First-principles data

harmonic transition-state theory on rev-vdW-DF2 run on the reaction SiH2I2* → SiH2I* + I* on Ni/Si-terminated NiSi(111) precovered with 5.2 I per nm², 1.16 nm² cell (remark: this method missed its lab check on clean surfaces' barriers; it may split as it lands; the surface itself rearranges) finished: base-10 logarithm of the forward reaction rate constant in s⁻¹ at 200 °C = -3.5, base-10 logarithm of the forward reaction rate constant in s⁻¹ at 300 °C = -0.7, base-10 logarithm of the forward reaction rate constant in s⁻¹ at 400 °C = 1.2
r²SCAN on HSE06 geometries run on wurtzite AlN [P63mc], Ga on Al's site next to a vacancy of N, charge -2, spin 1/2, about Cs symmetry, nucleus: Al with 4 N at 1.86 to 1.90 Å, 5.25 Å from the atom with the most spin, mean of 2 alike finished: ²⁷Al quadrupolar coupling constant = -2.87 MHz, integrated spin magnetization in the atom's Voronoi volume = 0.010 electrons
r²SCAN ΔSCF on r²SCAN+rVV10 geometries run on hydroxylated wurtzite ZnO(0001) (5.6 bridging OH/nm²), surface O atom (bonded to H and Zn, and to Ga of the adsorbate; 0.5 Å above the adsorbate-free surface's top heavy atom) beside the adsorbed product of the step O-GaMe2* + H2O → O-GaMe(OH)* + CH4 (earlier: GaMe3 binds at O-H and loses Me as CH4), coverage 0.92 per nm² (remark: its lab check passed, but had no case like this; the slab has an unscreened polarization field; the slab's own field lowers the top's lines by roughly 0.2 eV against the substrate's; the product may have lower forms) finished: E_B(O 1s) (adsorbate-free surface E_vac = 0, calibrated to one experimental line) = 534.91 eV, O 1s core-level shift with respect to the substrate line = 1.63 eV, initial-state O 1s chemical shift referenced to the substrate signal = 0.47 eV
rev-vdW-DF2 run on SiO2(101) (α-cristobalite, 4.9 single silanols/nm²), band of the O-H stretch of weakly hydrogen-bonded OH bonded to Si (one mode per cell) at the reacting site before the step O-HfCl3* + H2 → O-HfHCl2* + HCl (earlier: HfCl4 binds at O-H and loses Cl as HCl), 1.6 nm² cell finished: bond length averaged over the stretching bonds = 0.974 Å
r²SCAN with HSE06 band edges run on silicon carbodiimide nitride (Si2CN4) [No. 41], Rh_C (remark: such peaks were too low in GaN) finished: free-to-bound emission peak (radiative electron capture, initial q = 0) = 1.79 eV
HSE06 on r²SCAN geometries run on amorphous In-Zn oxide (In:Zn = 5:1), In atom (bonded to 5 O; 3.40 Å from the defect) at an O vacancy holding two H (charge 0; as two H on metals; the missing O was bonded to 2 In and 1 Zn; nearest metals Zn at 1.9 Å, In at 2.2 Å, In at 2.4 Å, Zn at 3.2 Å and In at 3.4 Å) (remark: such values missed their lab check, which had only other elements; a learned potential made the glass; the structure isn't a minimum in HSE06) finished: ¹¹⁵In nuclear quadrupole coupling constant (C_Q) = -255 MHz
HSE06 on r²SCAN geometries run on amorphous In-Ga mixed oxide with a molar In-to-Ga ratio of 3:1, In atom (bonded to 5 O at 2.05 to 2.30 Å), defect-free, quenched sample 5 (remark: such values missed their lab check, which had only other elements; a learned potential made the glass; the sign means little, as η is near 1) finished: ¹¹⁵In nuclear quadrupole coupling constant (C_Q) = -317 MHz
ωB97M-V//ωB97X-D3(BJ) run on the gas-phase dissociative electron attachment e⁻ + Cr(CO)4(SMe2) → Cr(CO)3(SMe2)⁻ + CO (remark: not checked against measurements; the double hybrid and the other functionals disagree) finished: thermochemical threshold at 0 K = 0.74 eV
rev-vdW-DF2 run on bare RuAl(110), ordered monolayer of the phosphonic acid C6H7O3P (R-PO(OH)2 → RPO3* + H2, R = phenyl), 3.99 molecules per nm², 2 per cell (remark: this kind of calculation missed its lab check; r2SCAN+rVV10's magnetism here may be an artefact) finished: z_max(molecules) − z_max(uncoated surface), excluding H atoms = 6.9 Å
r²SCAN+rVV10 run on otherwise clean GaP(110), reaction H* + H* → H2(g) (recombinative desorption) at two top atoms that face each other across a trough (Ga-H and P-H), 1.25 nm² cell finished: H–H separation in the transition state (bond formed in the reaction) = 1.14 Å, TS bond length of the scissile Ga-H bond = 1.77 Å, TS bond length of the scissile P-H bond = 1.68 Å, lower bound on the imaginary barrier frequency ω‡ = 1110 cm^-1
transition-state theory with Eckart tunneling on PW6B95-D3(BJ)//ωB97X-D3(BJ) run on Cu(dmap)2 + OH → Cu(CH3N(CH3)CHCH(CH3)O)(dmap) + H2O (gas-phase abstraction), dmap: 1-dimethylamino-2-propoxide (remark: not checked against measurements; spin-contaminated; overstated, as the saddle lies below the reactants) finished: log10(k_∞/cm³ molecule⁻¹ s⁻¹) at 100 °C = -11.1, log10(k_∞/cm³ molecule⁻¹ s⁻¹) at 200 °C = -11.6, log10(k_∞/cm³ molecule⁻¹ s⁻¹) at 300 °C = -12.0, log10(k_∞/cm³ molecule⁻¹ s⁻¹) at 400 °C = -12.2
hybrid DFT (HSE06) run on stibnite (antimony sulfide), As_Sb, on the 4c site with 5 S neighbours at a mean 2.70 Å, with the pure elements as reservoirs (remark: not checked against measurements) finished: defect formation energy with E_F halfway between the VBM and CBM = 0.40 eV, q minimizing the formation energy E_f(q) at E_F = E_g/2 above the VBM = 0.00 e, formation energy at the VBM for charge state 0 = 0.40 eV
r²SCAN+rVV10 run on p(2×2) asymmetric-dimer reconstruction of clean Si(100), surface Si atom (bonded to 3 Si, and to C of the adsorbate; 0.3 Å below the adsorbate-free surface's top heavy atom) beside intact adsorbed Pt(MeCp)Me3, coverage 0.85 per nm² (remark: partly dissociated, with a bond stretched by over 18%; at best metastable, as a reacted form is lower) finished: smallest bond length d(Si–Si) = 2.37 Å, largest bonded Si–Si distance = 2.39 Å, surface–adsorbate Si–C bond length = 1.95 Å
PBEsol ΔSCF on r²SCAN geometries run on bromellite (beryllium oxide), nearest-neighbor B_Be–Li_Be pair, charge 0, atom: O with 1 B at 1.45 Å, 2 Be at 1.66 to 1.67 Å and 1 Li at 1.86 Å, 1.4 Å from the defect (remark: such values missed their lab check) finished: O 1s core-electron binding energy shift (ΔCEBE) relative to the pristine lattice = 0.40 eV
DD-RSH-CAM run on magnesium aluminate spinel [No. 227], Zr_Mg finished: r_min(Zr–O), charge state q = +2 = 1.94 Å, displacement of Zr from the lattice site in charge state +2 = 0.00 Å, r_min(Zr–O), charge state q = +1 = 2.03 Å, displacement of Zr from the lattice site in charge state +1 = 0.03 Å, r_min(Zr–O), charge state q = 0 = 2.10 Å, displacement of Zr from the lattice site in charge state 0 = 0.03 Å
hybrid DFT (HSE06) run on ferroelectric orthorhombic hafnia, nearest-neighbor La_Hf–H_i pair, charge +1, spin 1/2, about C1 symmetry, nucleus: O with 1 O at 2.07 Å, 2 Hf at 2.09 to 2.11 Å and 1 La at 2.30 Å, with the most spin (remark: a lower, rearranged state exists; the electron may be partly the host's own) finished: p-orbital spin population in the atom's PAW sphere = 0.456 electrons
HSE06 on r²SCAN geometries run on a-InGaZnO (In:Ga:Zn = 2:1:3), O atom (bonded to 1 In, 1 Ga and 1 Zn at 1.81 to 2.07 Å), defect-free, quenched sample 7 (remark: such values missed their lab check; a learned potential made the glass) finished: ¹⁷O quadrupolar coupling constant C_Q = -4.14 MHz
r²SCAN+rVV10//rev-vdW-DF2 run on surface reaction CC(O)CHC(O)O_ads → OC(O)CHCO_ads + C_ads over Rh(100) (remark: not checked against measurements) finished: energy change of the surface reaction, each species adsorbed on its own = -1.28 eV
PBE0-D3(BJ)/SMD//B3LYP-D4 run on Si–N scission reaction between F⁻ and a water-solvated silicon nitride cluster (Si(NH2)2(OH)-NH2), 3 further explicit waters, etchant at 1 mol/L, associative path (remark: this method missed its lab check) finished: G_rel of the 4th intermediate (adduct, 25 °C, separated reactants as reference) = 30.0 kJ/mol, free energy of intermediate 5 (adduct) at 25 °C with respect to the separated reactants = 30.1 kJ/mol
r²SCAN on HSE06 geometries run on alpha-aluminum oxide [No. 167], nearest-neighbor Mg_Al–Si_Al pair, charge -1, spin 1/2, about C1 symmetry, nucleus: O with 3 Al at 1.79 to 1.92 Å, 2.32 Å from the atom with the most spin (remark: this charge is never the stable one; in a test radical the isotropic part was over 25% off the all-electron value) finished: isotropic hyperfine interaction with the oxygen-17 nucleus = -97.1 MHz, axial component of the ¹⁷O hyperfine tensor, (A∥ − A_iso)/2 = -11.1 MHz
r²SCAN+rVV10//rev-vdW-DF2 run on reaction Ti(N(CH3)2)3Cp(g) + 8 Al(CH3)2Cl(g) + 9/2 H2(g) → Al3Ti(s) + AlCp(g) + 4 Al(CH3)Cl2(g) + 3 HCN(g) + 15 CH4(g) (remark: this method missed its lab check, putting depositions too far uphill) finished: electronic energy of reaction = -1.91 eV, Gibbs free energy change at 200 °C for gaseous reactants and products each at 1 bar = -6.73 eV, Gibbs free energy change at 300 °C for gaseous reactants and products each at 1 bar = -7.77 eV, Gibbs free energy change at 400 °C for gaseous reactants and products each at 1 bar = -8.76 eV
r²SCAN+rVV10 run on Ge(111), with one H on each top Ge atom, etch step (*Ge)GeCl3 + HCl(g) → *GeH + GeCl4(g) (HCl breaking the last Ge-Ge back bond), 1.25 nm² cell finished: equilibrium length of the product's new Ge-H bond = 1.54 Å
rev-vdW-DF2 run on CH3CH2I on MeCp-covered Ir(111) (MeCp coverage 1.9 nm⁻²), 1.61 nm² cell (remark: this method missed its lab check on clean surfaces) finished: E_ads (negative if bound) = -0.96 eV
DFT (r2SCAN) run on bismuth oxyselenide (Bi2O2Se) [No. 139], (001)-oriented surface, anti-ThCr2Si2-type structure, 18.4 Å slab, with a stepped cut in a cell of 3.89 × 7.79 Å, for the Bi atom 1.68 Å below the outermost atom (remark: the clean faces are a reconstruction, which may need heat to form; may depend on the slab's thickness) finished: q_Bader = 1.79 e, minimum Bi-O distance = 2.204 Å